Computed values

| Formula | Space group | Case | Method | Remark | Result |
|---|---|---|---|---|---|
| K₂Zn(H₂P₂O₇)₂·2H₂O | No. 2 | Cl_O defect, site 2i at 0.05 0.21 0.77 | r2SCAN with HSE06 band edges | - | (−1/+1) thermodynamic transition level above the valence band edge 4.14 eV; (−1/+1) thermodynamic transition level below the conduction band edge 3.00 eV |
| rhombohedral YOF | R-3m | F vacancy | DD-RSH-CAM | further charges may be stable | (0/+1) thermodynamic transition level above the valence band edge 6.50 eV; (0/+1) thermodynamic transition level below the conduction band edge 2.03 eV; (−1/0) thermodynamic transition level above the valence band edge 6.91 eV; (−1/0) thermodynamic transition level below the conduction band edge 1.62 eV |
| ordered SrSe₀.₇₅S₀.₂₅ | No. 166 | Va_S defect | r2SCAN+rVV10 with HSE06 band edges | further charges may be stable | (+1/+2) thermodynamic transition level above the valence band edge 1.24 eV; (+1/+2) thermodynamic transition level below the conduction band edge 1.85 eV; (0/+1) thermodynamic transition level above the valence band edge 2.50 eV; (0/+1) thermodynamic transition level below the conduction band edge 0.59 eV |
| zircon-type ScAsO4 | I41/amd | F on O's site | HSE | - | (−1/+1) thermodynamic transition level above the valence band edge 3.74 eV; (−1/+1) thermodynamic transition level below the conduction band edge 2.26 eV |
| CaMg₃GeN₄ | No. 8 | Li_Mg defect, site 2a at 0.79 0 0.15 | HSE | further charges may be stable | (−1/0) thermodynamic transition level above the valence band edge 0.56 eV; (−1/0) thermodynamic transition level below the conduction band edge 1.76 eV |
| Hg₂GeO₄ | No. 70 | Va_O defect | HSE | further charges may be stable | (0/+2) thermodynamic transition level above the valence band edge 1.67 eV; (0/+2) thermodynamic transition level below the conduction band edge 0.62 eV |
| Ruddlesden-Popper Sr₂HfO₄ | No. 139 | Va_O defect, site 4e at 0 0 0.16 | r2SCAN with HSE06 band edges | further charges may be stable; The perfect crystal gains by a distortion that a defect or a carrier set off in another calculation, so it is probably unstable at 0 K, and these numbers are for the undistorted form | (+1/+2) thermodynamic transition level above the valence band edge 3.27 eV; (+1/+2) thermodynamic transition level below the conduction band edge 2.00 eV; (0/+1) thermodynamic transition level above the valence band edge 4.07 eV; (0/+1) thermodynamic transition level below the conduction band edge 1.20 eV |
| quartz (silica) | No. 154 | N_O-Al_Si associate | PBE0 | - | (0/+1) thermodynamic transition level above the valence band edge 1.90 eV; (−1/0) thermodynamic transition level above the valence band edge 3.50 eV; (−2/−1) thermodynamic transition level above the valence band edge 6.01 eV |
| In2Ge2O7 | Fd-3m | interstitial H | r2SCAN with HSE06 band edges | - | (0/+1) thermodynamic transition level above the valence band edge 3.08 eV; (0/+1) thermodynamic transition level below the conduction band edge 0.01 eV |
| monoclinic HfO2 | P21/c | Ca on Hf's site next to Y on Hf's site | HSE | the host may rearrange around Ca_Hf–Y_Hf(-1) | (−3/−1) thermodynamic transition level above the valence band edge 1.65 eV; (−3/−1) thermodynamic transition level below the conduction band edge 4.03 eV |
| Ca₄GeP₄ | No. 137 | Ge_Ca defect | r2SCAN with HSE06 band edges | further charges may be stable | (0/+2) thermodynamic transition level above the valence band edge 0.45 eV; (0/+2) thermodynamic transition level below the conduction band edge 0.35 eV |
| CaIn2O4 | Fd-3m | Cl on O's site | HSE | - | (0/+1) thermodynamic transition level above the valence band edge 3.51 eV; (0/+1) thermodynamic transition level below the conduction band edge 0.05 eV |
| Bi₃ScO₆ | No. 148 | Oᵢ defect | r2SCAN with HSE06 band edges | further charges may be stable | (−2/0) thermodynamic transition level above the valence band edge 1.08 eV; (−2/0) thermodynamic transition level below the conduction band edge 2.38 eV |
| zinc-blende cadmium sulfide | No. 216 | Taᵢ defect | HSE | further charges may be stable | (+4/+5) thermodynamic transition level above the valence band edge 0.46 eV; (+4/+5) thermodynamic transition level below the conduction band edge 1.64 eV; (+3/+4) thermodynamic transition level above the valence band edge 1.07 eV; (+3/+4) thermodynamic transition level below the conduction band edge 1.03 eV; (+2/+3) thermodynamic transition level above the valence band edge 1.37 eV; (+2/+3) thermodynamic transition level below the conduction band edge 0.74 eV |
| SrIn₂Se₄ | No. 70 | Se_In defect, site 32h at 0.09 0.0 0.95 | HSE | - | (−1/0) thermodynamic transition level above the valence band edge 1.14 eV; (−1/0) thermodynamic transition level below the conduction band edge 1.41 eV; (−3/−1) thermodynamic transition level above the valence band edge 2.31 eV; (−3/−1) thermodynamic transition level below the conduction band edge 0.24 eV |
| zinc-blende ZnSe | No. 216 | W_Zn defect | HSE | - | (+1/+2) thermodynamic transition level above the valence band edge 1.19 eV; (+1/+2) thermodynamic transition level below the conduction band edge 1.23 eV; (0/+1) thermodynamic transition level above the valence band edge 2.03 eV; (0/+1) thermodynamic transition level below the conduction band edge 0.39 eV |
| orthorhombic antimony selenide | No. 62 | N_Se defect, site 4c at 0.24 0.25 0.23 | r2SCAN+rVV10 with HSE06 band edges | The perfect crystal gains by a distortion that a defect or a carrier set off in another calculation, so it is probably unstable at 0 K, and these numbers are for the undistorted form | (−1/+1) thermodynamic transition level above the valence band edge 0.45 eV; (−1/+1) thermodynamic transition level below the conduction band edge 0.44 eV |
| InSiP₃ | No. 62 | Se_P defect, site 4c at 0.13 0.25 0.1 | r2SCAN with HSE06 band edges | - | (0/+1) thermodynamic transition level above the valence band edge 0.49 eV; (0/+1) thermodynamic transition level below the conduction band edge 0.01 eV |
| indium monosulfide (InS) | No. 160 | Va_S defect, site 3a at 0 0 0.5 | HSE | - | (−1/0) thermodynamic transition level above the valence band edge 1.60 eV; (−1/0) thermodynamic transition level below the conduction band edge 0.06 eV |
| MgInAlTe4 | I-4 | In vacancy | r2SCAN+rVV10 with HSE06 band edges | further charges may be stable | (0/+1) thermodynamic transition level above the valence band edge 0.86 eV; (0/+1) thermodynamic transition level below the conduction band edge 1.32 eV; (−1/0) thermodynamic transition level above the valence band edge 1.05 eV; (−1/0) thermodynamic transition level below the conduction band edge 1.13 eV; (−2/−1) thermodynamic transition level above the valence band edge 1.44 eV; (−2/−1) thermodynamic transition level below the conduction band edge 0.74 eV |
| Sr2CuO2Br | R-3m | N on O's site | DD-RSH-CAM | - | (0/+1) thermodynamic transition level above the valence band edge 1.65 eV; (0/+1) thermodynamic transition level below the conduction band edge 3.87 eV; (−1/0) thermodynamic transition level above the valence band edge 3.38 eV; (−1/0) thermodynamic transition level below the conduction band edge 2.14 eV |
| Ruddlesden-Popper rubidium tetrachlorocadmate | - | Tm_Cd defect | DD-RSH-CAM | further charges may be stable; 4f levels left out | (0/+1) thermodynamic transition level above the valence band edge 6.11 eV; (0/+1) thermodynamic transition level below the conduction band edge 0.87 eV |
| germanium diselenide (GeSe₂) | No. 43 | Va_Se defect | HSE | further charges may be stable; From another starting structure this defect rearranged the whole cell, so a lower form exists, its energies are upper limits, and its levels may be wrong | (0/+2) thermodynamic transition level above the valence band edge 0.61 eV; (0/+2) thermodynamic transition level below the conduction band edge 1.87 eV; (−1/0) thermodynamic transition level above the valence band edge 1.85 eV; (−1/0) thermodynamic transition level below the conduction band edge 0.64 eV; (−2/−1) thermodynamic transition level above the valence band edge 1.97 eV; (−2/−1) thermodynamic transition level below the conduction band edge 0.51 eV |
| barium hexathiohypodiphosphate (Ba₂P₂S₆) | No. 14 | Hᵢ defect | DD-RSH-CAM | - | (−1/+1) thermodynamic transition level above the valence band edge 2.80 eV; (−1/+1) thermodynamic transition level below the conduction band edge 2.28 eV |
| Ba₄Hf₃O₁₀ | No. 139 | N_O defect, site 4c at 0 0.5 0 | HSE | - | (0/+1) thermodynamic transition level above the valence band edge 1.45 eV; (0/+1) thermodynamic transition level below the conduction band edge 3.74 eV; (−1/0) thermodynamic transition level above the valence band edge 2.03 eV; (−1/0) thermodynamic transition level below the conduction band edge 3.16 eV |
| MgZrN₂ | No. 141 | Va_N defect | HSE | further charges may be stable | (+2/+3) thermodynamic transition level above the valence band edge 0.74 eV; (+2/+3) thermodynamic transition level below the conduction band edge 0.86 eV; (+1/+2) thermodynamic transition level above the valence band edge 1.42 eV; (+1/+2) thermodynamic transition level below the conduction band edge 0.18 eV; (0/+1) thermodynamic transition level above the valence band edge 1.60 eV; (0/+1) thermodynamic transition level below the conduction band edge 0.00 eV |
| CrVO4-type indium phosphate | No. 63 | Va_O defect, site 8f at 0 0.25 0.06 | HSE | further charges may be stable | (+1/+2) thermodynamic transition level above the valence band edge 1.60 eV; (+1/+2) thermodynamic transition level below the conduction band edge 2.86 eV; (0/+1) thermodynamic transition level above the valence band edge 1.72 eV; (0/+1) thermodynamic transition level below the conduction band edge 2.74 eV |
| clinoenstatite (magnesium metasilicate) | - | Li_Mg defect, site 4e at 0.24 0.01 0.46 | DD-RSH-CAM | further charges may be stable | (0/+1) thermodynamic transition level above the valence band edge 2.29 eV; (0/+1) thermodynamic transition level below the conduction band edge 7.03 eV; (−1/0) thermodynamic transition level above the valence band edge 3.03 eV; (−1/0) thermodynamic transition level below the conduction band edge 6.28 eV |
| orthorhombic YF3 | Pnma | interstitial Li | r2SCAN with HSE06 band edges | further charges may be stable | (0/+1) thermodynamic transition level above the valence band edge 9.05 eV; (0/+1) thermodynamic transition level below the conduction band edge 1.20 eV |
| La₄Si₂O₇S₃ | No. 141 | F_O defect, site 32i at 0.12 0.11 0.04 | HSE | - | (−1/+1) thermodynamic transition level above the valence band edge 3.09 eV; (−1/+1) thermodynamic transition level below the conduction band edge 0.65 eV |
| B1 aluminum nitride | - | Al_N defect | HSE | further charges may be stable | (+3/+4) thermodynamic transition level above the valence band edge 2.40 eV; (+3/+4) thermodynamic transition level below the conduction band edge 3.66 eV; (+2/+3) thermodynamic transition level above the valence band edge 2.80 eV; (+2/+3) thermodynamic transition level below the conduction band edge 3.26 eV; (+1/+2) thermodynamic transition level above the valence band edge 2.94 eV; (+1/+2) thermodynamic transition level below the conduction band edge 3.12 eV |
| arsenic triselenide (As₂Se₃) | No. 12 | Se_As defect, site 4i at 0.12 0 0.43 | HSE | - | (0/+1) thermodynamic transition level above the valence band edge 0.45 eV; (0/+1) thermodynamic transition level below the conduction band edge 0.56 eV; (−1/0) thermodynamic transition level above the valence band edge 0.71 eV; (−1/0) thermodynamic transition level below the conduction band edge 0.30 eV |